First-principles data

At the r²SCAN level, V_O + N near the interface of o-Hf$_{0.5}$Zr$_{0.5}$O$_2$(100) on amorphous SiO$_2$ (d = 0.7 Å from interface 1, in the o-Hf$_{0.5}$Zr$_{0.5}$O$_2$ region) (remark: one site in one model; a metastable level in HSE06; the defect moves or rebonds away from this site; includes a wider rearrangement of the stack; the same calculation in HSE06 missed its lab check) shows a position of the +3/+2 level above the valence-band top of orthorhombic Hf$_{0.5}$Zr$_{0.5}$O$_2$ of 1.60 eV.